{"formula": "CaPo", "sg": "Fm-3m, #225", "xc": "DFT (r2SCAN)", "K0 [GPa]": 36}
{"formula": "Sc8C4N", "sg": "R-3m, #166", "xc": "hybrid DFT (HSE06)", "K0 [GPa]": 114}